Computed values

formula; system; functional; remark; result
monoclinic zirconia; complex of Zr-site Si and Zr-site Si (Si_Zr–Si_Zr), in its lowest form at each charge; DFT (r2SCAN); "the supercell may bias an open shell's anisotropy; not checked against measurements"; "strain derivative of the defect formation energy, dE_f/dε, for biaxial tension in the (001) plane, q = +1, EF at the VBM 335 meV/%; linear coefficient of E_f(ε) for uniaxial stress in the [100] direction, ε > 0 in tension, charge state +1, εF at the VBM 127 meV/%"
β-silicon nitride; complex of Si-site Mg and Si-site Mg (Mg_Si–Mg_Si), in its lowest form at each charge; hybrid DFT (HSE06); "the pair may not be bound; the supercell may bias an open shell's anisotropy; not checked against measurements"; "strain derivative of the defect formation energy, dE_f/dε, for biaxial tension in the (001) plane, q = -3, EF at the VBM -444 meV/%; dE_f/dε for uniaxial stress ∥ [100] (ε > 0 in tension, q = -3, EF = E_VBM, min. over orientations) -196 meV/%; max. dE_f/dε over orientations (uniaxial stress ∥ [100], tensile ε > 0, q = -3, EF = E_VBM) -85 meV/%"